Ga–N bond cleavage in Ga(OH)$_2$(H$_2$O)-NHGa(OH)$_2$(H$_2$O) (a cluster model of GaN) by OH⁻ in aqueous solution, 3 extra explicit H2O, [etchant] = 1 M, hydrolysis pathway | ωB97M-V/SMD//B3LYP-D4 (remark: this method missed its lab check; includes the metal's uptake of water; the metal may hold too few waters; forms with a further bridge, which can be much lower, were left out) | Gibbs free energy of association of the separated reactants into the reactant complex at 25 °C -56.8 kJ mol⁻¹ | Gibbs energy of the activated complex for gallium–nitrogen bond rupture minus that of the isolated reactants at 25 °C 6.4 kJ mol⁻¹ | ΔG of the product complex vs. separated reactants (25 °C) -60.0 kJ mol⁻¹
Ge-O bond breaking by H$_2$O$_2$(aq), without O-O scission, in GeO$_2$ modeled as a Ge(OH)$_3$-OGeH$_3$ cluster, 3 additional explicit water molecules, 1 M etchant, associative mechanism | ωB97M-V/C-PCM//B3LYP-D4 (remark: this method missed its lab check) | Gibbs free energy of association of the separated reactants into the reactant complex at 25 °C 18.3 kJ mol⁻¹ | G(first intermediate, adduct) − G(separated reactants) at 25 °C 39.8 kJ mol⁻¹ | TS2 free energy referenced to the free reactants (H-transfer step, T = 25 °C) 52.4 kJ mol⁻¹ | second-intermediate free energy referenced to the free reactants (adduct, 25 °C) 49.5 kJ mol⁻¹ | Gibbs free energy of the third intermediate (adduct) relative to the separated reactants at 25 °C 32.4 kJ mol⁻¹ | relative Gibbs energy of TS4 (Ge-O bond breaking, 25 °C, separated reactants set to zero) 39.4 kJ mol⁻¹
aqueous H$_2$O$_2$/H$_3$O⁺ oxidation of the Ge-Si bond in the SiGe model cluster GeH$_2$(SiH$_3$)-SiH$_3$, microsolvated by 3 additional waters, 1 M etchant with its components preassociated, oxidation in a single step | ωB97M-V/SMD//B3LYP-D4 (remark: this method missed its lab check) | Gibbs free energy of association of the separated reactants into the reactant complex at 25 °C 24.1 kJ mol⁻¹ | ΔG of the product complex vs. separated reactants (25 °C) -407.1 kJ mol⁻¹
aqueous cleavage of the Si-O bond of SiF2-O in the ring SiF2O(SiH2O)2 (a cluster model of strained SiO2) by F⁻, 3 additional explicit water molecules, 1 M etchant, associative mechanism | LC-ωPBE-D3(BJ)/SMD//B3LYP-D4 (remark: this method missed its lab check) | Gibbs free energy of association of the separated reactants into the reactant complex at 25 °C 16.5 kJ mol⁻¹ | G(first intermediate, adduct) − G(separated reactants) at 25 °C 0.6 kJ mol⁻¹ | G$_{rel}$(TS2) at 25 °C (Si–O bond making, isolated reactants = 0) 15.2 kJ mol⁻¹ | second-intermediate free energy referenced to the free reactants (adduct, 25 °C) -0.8 kJ mol⁻¹ | ΔG‡(TS3) relative to separated reactants (Si–O scission + 3 H transfers, 25 °C) 32.0 kJ mol⁻¹ | ΔG of the product complex vs. separated reactants (25 °C) -19.3 kJ mol⁻¹
HBr-induced splitting of Sn(OH)$_3$-OSn(OH)$_3$ (SnO$_2$ model cluster) at its Sn–O bond under aqueous conditions, 1 M pre-complexed etchant, +3 explicit H2O, new metal-ligand bond forms first | LC-ωPBE-D3(BJ)/SMD//B3LYP-D4 (remark: this method missed its lab check; includes the metal's uptake of water; the metal may hold too few waters; forms with a further bridge, which can be much lower, were left out) | Gibbs free energy of association of the separated reactants into the reactant complex at 25 °C -85.7 kJ mol⁻¹ | free energy of TS1 (Sn–Br formation with H transfer) relative to the isolated reactants at 25 °C -62.9 kJ mol⁻¹ | ΔG(INT) relative to isolated reactants (bond unbroken, new metal-bound group other than H₂O, T = 25 °C) -128.2 kJ mol⁻¹ | ΔG‡(TS2) with respect to the separated reactants for Sn–O bond scission at 25 °C -78.0 kJ mol⁻¹ | ΔG of the product complex vs. separated reactants (25 °C) -81.9 kJ mol⁻¹
reaction of the SiO$_2$ model cluster SiF$_3$-OSiH$_3$ with two molecules of HF in water that breaks the Si–O bond, 3 extra explicit H2O, [preassociated etchant] = 1 M, associative mechanism | DLPNO-CCSD(T)/CBS//B3LYP-D4 plus ωB97M-V/SMD solvation (remark: this method missed its lab check) | Gibbs free energy of association of the separated reactants into the reactant complex at 25 °C 28.7 kJ mol⁻¹ | free energy of TS1 (Si–F formation with H transfer) relative to the isolated reactants at 25 °C 36.5 kJ mol⁻¹ | G(first intermediate, adduct) − G(separated reactants) at 25 °C 18.1 kJ mol⁻¹ | ΔG(isolated reactants → TS2) at 25 °C (Si-F formation and 2 H transfers in TS2) 42.3 kJ mol⁻¹ | second-intermediate free energy referenced to the free reactants (adduct, 25 °C) 4.3 kJ mol⁻¹ | Gibbs free energy change from the isolated reactants to the third transition state (coupled Si-O cleavage and H transfer) at 25 °C 20.8 kJ mol⁻¹
HF-induced splitting of GeH(GeH$_3$)$_2$-SiH$_3$ (SiGe model cluster) at its Ge–Si bond under aqueous conditions, reactants plus 3 explicit H2O, etchant conc. 1 M, direct non-adduct route | LC-ωPBE-D3(BJ)/SMD//B3LYP-D4 (remark: this method missed its lab check) | Gibbs free energy of association of the separated reactants into the reactant complex at 25 °C 26.0 kJ mol⁻¹ | Gibbs energy of activation Δ‡G at 25 °C referenced to the separated reactants (Ge–F bond making, Ge–Si bond breaking, hydrogen transfer) 201.0 kJ mol⁻¹ | ΔG of the product complex vs. separated reactants (25 °C) 30.5 kJ mol⁻¹
aqueous cleavage of the Ge-O bond of Ge(OH)3-OSiH3 (a cluster model of SiGe's oxide) by water (helped by NH3), 3 additional explicit water molecules, 1 M etchant, associative mechanism | r²SCAN-D4/SMD//B3LYP-D4 (remark: this method missed its lab check) | Gibbs free energy of association of the separated reactants into the reactant complex at 25 °C 10.6 kJ mol⁻¹ | free energy of TS1 (Ge–O formation with H transfer) relative to the isolated reactants at 25 °C 16.7 kJ mol⁻¹ | Gibbs free energy of the intermediate (adduct) relative to the separated reactants at 25 °C -2.5 kJ mol⁻¹ | ΔG‡(TS2) with respect to the separated reactants for Ge–O bond scission at 25 °C 26.7 kJ mol⁻¹ | ΔG of the product complex vs. separated reactants (25 °C) 2.9 kJ mol⁻¹